DFT results

Co₄Si₇P in P-43m, spin-orbit: if heavy | phonons alone in r2SCAN, at 300 K | phonon-limited electrical resistivity at 300 K: 10.43 uOhm cm | r2SCAN electron mean free path at 300 K, including any spin-orbit correction: 12.9 nm
Cs₃PtGa₂Sb₃ in P-62m | HSE06+D3 | formation enthalpy: -0.41 eV/atom
ordered Bi₂Zr₀.₇₅Ti₁.₂₅O₇ in P1, (100) slab | r2SCAN | E_surf: 0.78 J/m²
rock-salt LuBi in Fm-3m | r2SCAN+rVV10 | net transport spin polarization along the majority-spin direction: 0.00 % | root-mean-square Fermi speed ⟨v_F²⟩^(1/2): 7.45 10⁵ m/s | ωp,min over all directions: 2.37 eV | bulk resistivity times mean free path, ρ0λ: 66.9 10⁻¹⁶ Ω m² | ρ0λ along the optimal transport axis: 66.9 10⁻¹⁶ Ω m² | ρ0λ along the worst transport axis: 66.9 10⁻¹⁶ Ω m²
Hf₃Ti₂TaN₆ in P6₃/mmc | r2SCAN | rigidity modulus: 169 GPa | elastic modulus: 423 GPa
GdLuO₂(O₂) in Cm | HSE06 | calculated smallest valence-to-conduction band separation at the same k-point: 5.77 eV
ZnS in P42/mnm, temperature: 300 | HSE06 | lattice thermal conductivity along the most conductive direction at 300 K from the Boltzmann transport equation with HSE06: 22.06 W/m-K | mean phonon thermal conductivity κph at 300 K for isotopically pure material (Boltzmann transport, HSE06): 18.82 W/m-K | four-phonon scattering rate normalized to the total rate for heat-carrying phonons at 300 K (BTE at the HSE06 level): 16.5 % | MFP below which phonons contribute 50% of κ_lat at 300 K (HSE06, BTE): 258.8 nm | κph(300 K) along a from HSE06 Boltzmann transport calculations: 15.88 W/m-K | HSE06-BTE κl ∥ b at 300 K: 15.88 W/m-K [lab value: ZnS (wurtzite, P63mc): thermal conductivity = 27 W/(m K) (in the basal plane)]
Mg₂BeN₂ in I4/mmm | r2SCAN | formation enthalpy: -0.97 eV/atom
ZnGa₅Al₆Nb₃O₂₄ in Cm | r2SCAN | density: 4.84 g/cm3 | energy above the convex hull of competing phases: 44 meV per atom | cohesive energy (E_coh): 5.89 eV/atom
HfNiGe in F-43m | r2SCAN | cell volume per atom: 16.4 Å³/atom
SiB2 in P6/mmm | r2SCAN | cell volume per atom: 8.9 Å³/atom
Tl₂Hg₄AlCl₉ in P-1 | HSEsol | calculated E_gap: 3.90 eV
IrGaSi₆ in R-3 | r2SCAN | formation enthalpy: -0.13 eV/atom
Cu₄SnP₁₀ in R3m, temperature: 300 | Boltzmann equation in r2SCAN | average lattice thermal conductivity at 300 K from the Boltzmann transport equation with r2SCAN: 2.31 W/m-K | smallest principal value of the lattice thermal conductivity tensor at 300 K from the Boltzmann transport equation with r²SCAN: 2.17 W/m-K | lattice thermal conductivity anisotropy ratio κ_max/κ_min at 300 K (BTE, r2SCAN): 1.19 | mean relative spectral width of the phonon modes at 300 K from Boltzmann transport theory at the r²SCAN level: 2.27 % | fractional contribution of intermode tunnelling to κph at T = 300 K from the phonon Boltzmann equation in r2SCAN: 6.52 %
GeSi7O16 in P3121 | r2SCAN | cell volume per atom: 12.7 Å³/atom
HfNbC in Pmn2₁ | r2SCAN | cell volume per atom: 15.2 Å³/atom